First-principles data

near-interface V_Ga at HfO₂/GaAs(110), site 1.1 Å inside GaAs from interface 2, where the lower (110) face of GaAs meets HfO₂, with 3 As and 1 O nearest neighbours by HISS (remark: one site in one model; shallow levels aren't counted; includes a wider rearrangement of the stack; the defect moves or rebonds away from this site) → stable charge state at the VBM of GaAs 0.00 e, stable defect charge state at EF = EC of GaAs -3 e
Ga on As's site near the interface of Al2O3 on As-terminated GaAs(001), 1.5 Å into the GaAs from interface 2, the lower As-terminated (001) face of GaAs against Al2O3, at a site bonded to 1 Al + 1 As + 2 Ga by HSE (remark: one site in one model; shallow levels aren't counted; includes a wider rearrangement of the stack) → stable charge state at the VBM of GaAs 2 e, stable defect charge state at EF = EC of GaAs -2 e